Computed values

Formula & Case & Theory & Remark & d$_{min}$(Cl_ads–Pt_surf) [Å] & Largest Cl(adsorbate)–Pt(surface) bond distance [Å] & Vertical distance above the highest heavy atom of the adsorbate-free surface [Å] \\
\hline
bare Pt(111) surface & Cl atom (bonded to 3 Pt of the surface) of the adsorbed product of the step MoO2Cl2 → MoO2Cl* + Cl*, areal coverage of 0.94 per square nanometer & r2SCAN+rVV10 & the program warned about the relaxation's electronic state; the product may have lower forms & 2.46 & 2.48 & 1.8 \\